Simulation summary

r2SCAN on r2SCAN+rVV10 geometries run on freestanding Hf0.5Zr0.5O2 membrane with (111) faces and 6 cation layers, derived from the polar oIII polymorph (Pca2_1), polar axis c, Hf and Zr in alternate planes, 1×2 cell, with 2 × (OH⁻ added on the positive face and H⁺ added on the negative face), doped with 1 Si for Hf per 91 Å² cell, dopants in the outermost cation layer at the polarization's negative face (remark: the same calculation in r2SCAN+rVV10 missed its lab check) finished: energy of segregation from the middle of the slab (negative if exothermic) = -1.702 eV per Si
PBEsol on r2SCAN+rVV10 geometries run on a free-standing (100) film of 6 cation layers cut from polar orthorhombic (Pca21) HfO2, polar axis c, 1×2 cell, bare, doped with 1 Si for Hf per 51 Å² cell, dopants in the outermost cation layer (remark: the same calculation in r2SCAN+rVV10 missed its lab check; the doped film is only metastable; includes the doped film's leaving its phase with the dopants in the middle) finished: energy of segregation from the middle of the slab (negative if exothermic) = -0.135 eV per Si
PBEsol on r2SCAN+rVV10 geometries run on unsupported (-111) nanosheet comprising 6 cationic layers of m-ZrO2 (P21/c), bare 2×1 supercell of 89 Å² with 1 Si substituting for Zr, dopants in cation layer 2 from the surface (remark: the same calculation in r2SCAN+rVV10 missed its lab check) finished: energy of segregation from the middle of the slab (negative if exothermic) = -0.163 eV per Si
PBEsol on r2SCAN+rVV10 geometries run on free-standing β-Ga2O3 (100) slab (C2/m phase) with 6 cation layers, indexed on a 12.2 × 3.0 × 5.8 Å cell, 2×1 cell, bare, doped with 1 Si for Ga and 1 N for O per 35 Å² cell, dopants in the outermost cation layer (remark: the same calculation in r2SCAN+rVV10 missed its lab check) finished: energy of segregation from the middle of the slab (negative if exothermic) = 0.167 eV per Si